Computed values

formula & case & theory & remark & result \\
\hline
InGaZnO$_{4}$ (amorphous, quench rate = 270 K/ps) & O atom (neighbours Ga at 1.86 Å (which has 5 O), Ga at 1.86 Å (3 O), Ga at 2.16 Å (5 O); 3.13 Å from the defect) at an O vacancy (charge 0; the missing O was bonded to 1 In and 2 Ga; nearest metals Ga at 1.4 Å, Ga at 1.5 Å, In at 2.3 Å, In at 3.3 Å and In at 3.7 Å) & r²SCAN with half a core hole & such values missed their lab check; a learned potential made the glass; includes a lasting rearrangement of the glass & O K-edge XAS onset shift vs. the same atom in the defect-free structure -0.24 eV; defect-induced shift of the same atom's O K-edge absorption centroid 0.05 eV \\
amorphous mixed oxide of indium, gallium and zinc in the atomic proportions 1:4:1 & O atom (neighbours Ga at 1.81 Å (which has 4 O), Zn at 1.92 Å (4 O), Zn at 1.97 Å (4 O); 2.63 Å from the defect) at an O vacancy (charge +2; the missing O was bonded to 2 Ga and 2 Zn; nearest metals Ga at 2.0 Å, Zn at 2.4 Å, Ga at 2.8 Å, Zn at 2.9 Å and Zn at 3.3 Å) & r²SCAN with a full core hole & such values missed their lab check; a learned potential made the glass & O K-edge XAS onset shift vs. the same atom in the defect-free structure -0.03 eV; defect-induced shift of the same atom's O K-edge absorption centroid -0.05 eV \\
amorphous mixed oxide of indium, gallium and zinc in the atomic proportions 1:2:1 & O atom (of a hydroxyl; neighbours Ga at 2.03 Å (which has 5 O), Zn at 2.04 Å (4 O), In at 2.16 Å (6 O); H at 0.994 Å; 0.99 Å from the defect) at interstitial H (charge +1; as a hydroxyl; nearest metals Zn at 2.4 Å, Ga at 2.5 Å, In at 2.7 Å, Zn at 2.8 Å and Zn at 2.9 Å) & LAK with a full core hole on r²SCAN geometries & such values missed their lab check; a learned potential made the glass & O K-edge XAS onset shift vs. the same atom in the defect-free structure 1.93 eV; defect-induced shift of the same atom's O K-edge absorption centroid 0.82 eV \\
amorphous In-Zn-O with In:Zn = 1:3 & O atom (neighbours Zn at 1.94 Å (which has 4 O), Zn at 1.96 Å (4 O), Zn at 2.01 Å (4 O), Zn at 2.01 Å (3 O); 2.4 Å from the defect) at an O vacancy (charge 0; the missing O was bonded to 2 In and 1 Zn; nearest metals Zn at 1.2 Å, In at 1.9 Å, In at 2.1 Å, Zn at 3.2 Å and Zn at 3.4 Å) & r²SCAN with half a core hole & such values missed their lab check; a learned potential made the glass & O K-edge XAS onset shift vs. the same atom in the defect-free structure 0.24 eV; defect-induced shift of the same atom's O K-edge absorption centroid -0.18 eV \\
amorphous In-Ga-O with In:Ga = 2:1 & O atom (of a hydroxyl; neighbours Ga at 1.92 Å (which has 4 O), Ga at 2.17 Å (5 O), In at 2.37 Å (6 O); H at 0.994 Å; 0.99 Å from the defect) at interstitial H (charge +1; as a hydroxyl; nearest metals Ga at 2.2 Å, Ga at 2.5 Å, In at 2.7 Å, In at 2.8 Å and Ga at 2.8 Å) & r²SCAN with half a core hole & such values missed their lab check; a learned potential made the glass & O K-edge XAS onset shift vs. the same atom in the defect-free structure 1.76 eV; defect-induced shift of the same atom's O K-edge absorption centroid 1.09 eV \\
amorphous Ga-Zn oxide (Ga:Zn = 1:1) & O atom (neighbours Ga at 1.82 Å (which has 4 O), Ga at 1.94 Å (3 O), Ga at 1.96 Å (5 O); 2.8 Å from the defect) at an O vacancy (charge 0; the missing O was bonded to 3 Ga; nearest metals Ga at 1.5 Å, Ga at 1.7 Å, Ga at 2.7 Å, Zn at 3.1 Å and Zn at 3.2 Å) & r²SCAN with a full core hole & such values missed their lab check; a learned potential made the glass & O K-edge XAS onset shift vs. the same atom in the defect-free structure -0.54 eV; defect-induced shift of the same atom's O K-edge absorption centroid -0.07 eV \\
amorphous In-Ga-O with In:Ga = 1:2 & O atom (of those within 4 Å) whose 1s level changes most at an O vacancy (charge +2) & r²SCAN with a full core hole & such values missed their lab check; a learned potential made the glass; some sites include a lasting rearrangement of the glass & O K-edge absorption onset shift relative to the same atom without the defect, maximum over 37 sites 0.82 eV; standard deviation (1σ) of the O K-edge absorption onset shift over 37 sites 0.53 eV; per-atom defect-induced shift of the O K-edge onset, averaged over the 8 O sites coordinated by 3 Ga 0.22 eV; E$_{onset}$(defect) − E$_{onset}$(defect-free) for the O K edge of the same atom, averaged over the 5 sites bound to 2 In and 1 Ga -0.49 eV; E$_{onset}$(defect) − E$_{onset}$(defect-free) for the O K edge of the same atom, averaged over the 6 sites bound to 2 In and 2 Ga 0.25 eV; E$_{onset}$(defect) − E$_{onset}$(defect-free) for the O K edge of the same atom, averaged over the 16 sites bound to 1 In and 2 Ga 0.00 eV \\
amorphous In-Zn-O with In:Zn = 1:2 & O atom (of a hydroxyl; neighbours Zn at 2.05 Å (which has 4 O), Zn at 2.12 Å (4 O), In at 2.25 Å (6 O); H at 0.971 Å; 0.97 Å from the defect) at interstitial H (charge +1; as a hydroxyl; nearest metals Zn at 2.4 Å, Zn at 2.5 Å, In at 2.7 Å, In at 2.7 Å and Zn at 3.0 Å) & LAK with a full core hole on r²SCAN geometries & such values missed their lab check; a learned potential made the glass & O K-edge XAS onset shift vs. the same atom in the defect-free structure 2.17 eV; defect-induced shift of the same atom's O K-edge absorption centroid 0.84 eV \\
amorphous Ga-Zn-O with Ga:Zn = 1:2 & O atom (neighbours Ga at 1.85 Å (which has 4 O), Ga at 1.90 Å (4 O), Zn at 1.94 Å (4 O); 2.88 Å from the defect) at an O vacancy (charge +2; the missing O was bonded to 1 Ga and 3 Zn; nearest metals Zn at 2.1 Å, Ga at 2.3 Å, Zn at 2.5 Å, Zn at 2.7 Å and Zn at 2.9 Å) & LAK with a full core hole on r²SCAN geometries & such values missed their lab check; a learned potential made the glass; includes a lasting rearrangement of the glass & O K-edge XAS onset shift vs. the same atom in the defect-free structure 0.11 eV; defect-induced shift of the same atom's O K-edge absorption centroid -0.15 eV \\
amorphous Ga-Zn-O with Ga:Zn = 1:5 & O atom (neighbours Ga at 1.87 Å (which has 4 O), Zn at 1.96 Å (4 O), Zn at 2.02 Å (3 O), Zn at 2.26 Å (4 O); 2.62 Å from the defect) at an O vacancy (charge 0; the missing O was bonded to 1 Ga and 2 Zn; nearest metals Ga at 1.5 Å, Zn at 1.5 Å, Zn at 1.8 Å, Ga at 3.1 Å and Zn at 3.2 Å) & LAK with a full core hole on r²SCAN geometries & such values missed their lab check; a learned potential made the glass & O K-edge XAS onset shift vs. the same atom in the defect-free structure -0.07 eV; defect-induced shift of the same atom's O K-edge absorption centroid -0.14 eV \\
amorphous mixed oxide of indium, gallium and zinc in the atomic proportions 3:2:1 & O atom (neighbours In at 2.02 Å (which has 4 O), In at 2.07 Å (5 O), In at 2.19 Å (5 O); 2.58 Å from the defect) at an O vacancy (charge +2; the missing O was bonded to 4 In; nearest metals In at 2.3 Å, In at 2.5 Å, In at 2.6 Å, In at 2.9 Å and In at 3.2 Å) & r²SCAN with half a core hole & such values missed their lab check; a learned potential made the glass & O K-edge XAS onset shift vs. the same atom in the defect-free structure -0.54 eV; defect-induced shift of the same atom's O K-edge absorption centroid -0.18 eV \\
amorphous In-Ga oxide (In:Ga = 1:5) & O atom (neighbours Ga at 1.87 Å (which has 4 O), Ga at 1.93 Å (4 O), Ga at 2.01 Å (4 O); 1.69 Å from the defect) at an O vacancy (charge +2; the missing O was bonded to 3 Ga; nearest metals Ga at 1.7 Å, Ga at 2.1 Å, Ga at 2.2 Å, Ga at 2.4 Å and Ga at 3.2 Å) & r²SCAN with a full core hole & such values missed their lab check; a learned potential made the glass & O K-edge XAS onset shift vs. the same atom in the defect-free structure 0.15 eV; defect-induced shift of the same atom's O K-edge absorption centroid -0.73 eV \\
Ga$_{2}$O$_{3}$ (amorphous) & O atom (of a hydroxyl; neighbours Ga at 1.88 Å (which has 4 O), Ga at 1.94 Å (5 O); H at 0.976 Å; 0.98 Å from the defect) at interstitial H (charge +1; as a hydroxyl; nearest metals Ga at 2.4 Å, Ga at 2.5 Å, Ga at 3.0 Å, Ga at 3.1 Å and Ga at 3.2 Å) & r²SCAN with a full core hole & such values missed their lab check; a learned potential made the glass & O K-edge XAS onset shift vs. the same atom in the defect-free structure 2.71 eV; defect-induced shift of the same atom's O K-edge absorption centroid 1.01 eV \\